According to r²SCAN+rVV10, BN(110) (F-43m)/W(110) (Im-3m) (remark: this method missed its lab check) has a film's static dielectric constant along the surface normal of 7.13.
At the r²SCAN+rVV10 level, P63/m Si3N4(0001) on Fm-3m Pd(111) (remark: this method missed its lab check) shows a film's static dielectric constant along the surface normal of 7.78.